formula & space group & system & functional & remark & result \\
\hline
intermetallic TiWRu2 & P4/mmm, No. 123 & - & r2SCAN+SOC & - & N(E) within ~0.2 eV of E_F 0.661 states/eV per atom; mean magnitude of the group velocity on the Fermi surface 4.670 10⁵ m/s \\
Mg2Pb & Fm-3m & +2% uniaxial strain along [110] & PBE & - & N(E) within ~0.2 eV of E_F 0.123 states/eV per atom; energy difference ΔE with respect to the unstrained lattice 1.570 meV per atom; longitudinal stress in uniaxial tension (+) or compression (−) 0.896 GPa \\
intermetallic Co4Al3Fe & Im-3m, No. 229 & - & PBE & - & N(E) within ~0.2 eV of E_F 0.382 states/eV per atom; spin polarisation of the electronic states near the Fermi level 91.57 %; largest on-site spin moment 2.647 μB \\
GaGe2SbTe5 & P3m1, No. 156 & - & rev-vdW-DF2 & - & N(E) within ~0.2 eV of E_F 0.279 states/eV per atom \\
MnCuSSe & - & sheet & LDA & not the ground state & N(E) within ~0.2 eV of E_F 0.535 states/eV per atom; spin polarisation of the electronic states near the Fermi level 99.57 %; largest on-site spin moment 3.888 μB \\
indium lithium oxide InLiO & P4/mmm, No. 123 & ε_biax = +4.5% in the (110) plane & LDA & - & N(E) within ~0.2 eV of E_F 0.175 states/eV per atom; mean magnitude of the group velocity on the Fermi surface 6.672 10⁵ m/s \\
zirconium(IV) telluride (ZrTe2) & P-3m1, No. 164 & - & vdW-DF & - & N(E) within ~0.2 eV of E_F 0.222 states/eV per atom; mean magnitude of the group velocity on the Fermi surface 3.705 10⁵ m/s \\
Au2Ga2SbBi3 & Pm, No. 6 & - & optB88-vdW & doubtful & N(E) within ~0.2 eV of E_F 0.434 states/eV per atom \\